DFT results

At the PBEsol+SOC level, monoclinic wolframite-type CuWO4 (space group P2/c) (remark: not the ground state) shows a magnetic moment of 0.16 μB/atom.
According to DFT (PBEsol), a TiNi3Al4(100) slab (space group I4/mmm) (7.7 Å thick) has a magnetic moment of 0.02 μB/atom.
According to DFT (r2SCAN), a (110)-cut slab of BaVS3 (ca. 11 Å thick, outermost sulfur exchanged for selenium) has a magnetic moment of 0.07 μB/atom.
At the LDA+SOC level, FeIn2S4 (space group I-42m) shows a magnetic moment of 0.57 μB/atom.
At the DFT (r2SCAN) level, a Cu2InFeSe4(100) slab (space group I-42m) (5.6 Å thick) shows a magnetic moment of 0.38 μB/atom.
At the hybrid DFT (HSE06) level, a Mn2Fe5Co(100) slab (space group I4mm) (3.9 Å thick) shows a magnetic moment of 3.09 μB/atom.
At the DFT (PBEsol) level, a CaCo2As2(101) slab (space group I4/mmm) (3.7 Å thick) shows a magnetic moment of 0.00 μB/atom.
According to HISS, Ni5Ag3 (space group Cmmm) has a magnetic moment of 0.61 μB/atom.
At the DFT-LDA level, CaMnAsH (space group P4/nmm) shows a magnetic moment of 0.45 μB/atom.
According to hybrid DFT (HSE06), Pt4Ni4Ga (space group I4/mmm) has a magnetic moment of 0.48 μB/atom.
According to optB88-vdW, a MnAu2Sn6(001) slab (space group Immm) (14.3 Å thick) has a magnetic moment of 0.25 μB/atom.
At the DFT (PBEsol) level, YCr2CoC (space group P4/mmm) shows a magnetic moment of 0.68 μB/atom.